{"compound": "H interstitial in 4:1:1 (In:Ga:Zn) amorphous In-Ga-Zn oxide", "system": "174-atom sample no. 2", "method": "r2SCAN + transition-state theory", "remark": "a learned potential made the glass; not checked against measurements", "ratio of the proton's diffusivity to the deuteron's (at 100 °C)": 3.0, "ratio of the proton's diffusivity to the deuteron's (at 200 °C)": 2.3}